Computed values

r2SCAN+rVV10 predicts that Ag2Te2O5 [Ima2] has a ΔEf of -0.78 eV/atom.
r2SCAN with HSE06 band edges predicts that chlorine incorporated on the oxygen sublattice (ClO) in Sr₂Hf₃O₈ [C2/m] (Wyckoff position 4i (0.4, 0, 0.54)) (remark: further charges may be stable) has an unpaired electron count at charge +1 of 0.00 and an unpaired electron count at charge 0 of 1.
r2SCAN+rVV10 predicts that a (100) slab of Sn₅O₆ [P2₁/c] (terminated by Sn over O and O, from the bulk band edges) has an IP of 5.00 eV.
r²SCAN predicts that a (101̄1) slab of HfNb₂C₃ [P3̄m1] (terminated by a half-occupied layer of C over Nb, C and Hf) has a work function φ of 4.03 eV.